BaCu₂P₂ in P4/nmm, No. 129, under biaxial strain of +1.5% in the (001) plane / r2SCAN meta-GGA / density of states within about 0.2 eV of the Fermi level: 0.396 states/eV per atom / mean in-plane stress, positive in tension: 2.130 GPa
YTiNbIr₂ in I4̄m2, No. 119 / r2SCAN meta-GGA / density of states within about 0.2 eV of the Fermi level: 0.649 states/eV per atom
CoTi2Te4 in C2/m / HSEsol+SOC / density of states within about 0.2 eV of the Fermi level: 0.497 states/eV per atom
InMoIr₂ in P4/mmm, No. 123, lattice fixed to that of MgMoIr₂ / r2SCAN meta-GGA / density of states within about 0.2 eV of the Fermi level: 0.431 states/eV per atom / mean Fermi velocity: 6.643 10⁵ m/s
Ru3CoAgAl4 in Fmm2 / SOGGA11 (remark: doubtful: the average over energy may be far from the value at the Fermi level itself, and can even change the other way) / density of states within about 0.2 eV of the Fermi level: 0.794 states/eV per atom
Co₃Pt₂PdNi₂ in Pmmm, No. 47, -1.2% strain applied along the [001] axis / rSCAN / density of states within about 0.2 eV of the Fermi level: 0.819 states/eV per atom / spin polarisation near the Fermi level: -63.06 % / largest spin moment on one atom: 2.113 μB
Mg5Zr4 in I4/mmm / r2SCAN meta-GGA / density of states within about 0.2 eV of the Fermi level: 0.608 states/eV per atom
NbMo₃CN₃ in P3m1, No. 156 / DFT-LDA / density of states within about 0.2 eV of the Fermi level: 0.349 states/eV per atom
CoNi₄Ag₃ in P4mm, No. 99, under biaxial strain of +3% in the (100) plane / v2-sregTM / density of states within about 0.2 eV of the Fermi level: 0.917 states/eV per atom / spin polarisation near the Fermi level: -63.12 % / largest spin moment on one atom: 1.914 μB
Y₂Mn₃FeSi₄ in P4̄m2, No. 115, +1.5% [001]/[110] shear strain / r2SCAN meta-GGA (remark: doubtful: the run may have ended in a false, metastable or unconverged electronic or spin state) / density of states within about 0.2 eV of the Fermi level: 0.530 states/eV per atom / spin polarisation near the Fermi level: -32.77 % / largest spin moment on one atom: 2.495 μB
In₃CdBi in P2₁/m, No. 11 / DFT (PBEsol) (remark: doubtful) / density of states within about 0.2 eV of the Fermi level: 0.439 states/eV per atom
WNiCoCu in F4̄3m, No. 216 / DFT-LDA (remark: doubtful) / density of states within about 0.2 eV of the Fermi level: 1.210 states/eV per atom / largest spin moment on one atom: 0.000 μB
Mn3Al2Si in Cmmm / HSE06 hybrid DFT / density of states within about 0.2 eV of the Fermi level: 0.429 states/eV per atom / spin polarisation near the Fermi level: -38.19 % / largest spin moment on one atom: 3.249 μB
HfTaZr in Imma, No. 74 / vdW-DF3-opt2 / density of states within about 0.2 eV of the Fermi level: 2.128 states/eV per atom
Fe2CrCSn in P4/mmm, +2% biaxial strain in the (001) plane, other dimensions held / r2SCAN+SOC / density of states within about 0.2 eV of the Fermi level: 0.797 states/eV per atom / largest spin moment on one atom: 1.979 μB / largest orbital moment on one atom, in size: 0.042 μB
VMn₂Si in P4/mmm, No. 123, under biaxial strain of +3% in the (001) plane / vdW-DF2 / density of states within about 0.2 eV of the Fermi level: 0.746 states/eV per atom / mean Fermi velocity: 2.266 10⁵ m/s / spin polarisation near the Fermi level: -74.43 % / largest spin moment on one atom: 0.642 μB / magnetocrystalline anisotropy (positive for an easy axis): -0.022 meV/atom / magnetocrystalline anisotropy per volume (positive for an easy axis): -0.279 MJ/m³